Ti2TaRh3 [P4/mmm, no. 123] by vdW-DF3-opt1 => calculated E_gap 0.0 eV
BeCdSSe [Pmc2_1, no. 26] by evGW0@r²SCAN => calculated E_gap 3.4 eV
YNi2Al [P4/mmm, no. 123], lattice parameters set to ScNi2Al values by mBEEF => calculated E_gap 0.0 eV
ZnTa2O6 [C2/m, no. 12], lattice parameters set to CdTa2O6 values by DFT (PBEsol) => calculated E_gap 3.7 eV [measured: unstrained ZnTa2O6 (Pbcn): band gap = 4.36 eV]
InSi2HS [P3m1, no. 156] by r²SCAN+rVV10 => calculated E_gap 2.1 eV
MgO [P3m1, no. 156] by r2SCAN meta-GGA => calculated E_gap 4.3 eV [measured: MgO (rocksalt, Fm-3m): band gap = 7.5 eV (direct)]
Mo3AlGa2Sb3 [Fmm2, no. 42], -1.6% (100) biaxial strain by DFT (PBEsol) => calculated E_gap 0.0 eV
Ge2SiN4 [Imma, no. 74] by HSE06 hybrid DFT => calculated E_gap 3.7 eV
MgCd2Nd [Fm-3m] by PBEsol+U => calculated E_gap 0.0 eV
ordered Sn0.5Ge0.5O2 [Cmmm, no. 65], -1.5% (001) biaxial strain by HSE06 hybrid DFT => calculated E_gap 3.1 eV
ordered Ti2Se0.5S0.5 [P-6m2, no. 187], lattice parameters set to Hf4SeS values by HSE03 => calculated E_gap 0.0 eV
YZrSnC [P-6m2, no. 187], lattice parameters set to ScZrSnC values by r2SCAN meta-GGA => calculated E_gap 0.0 eV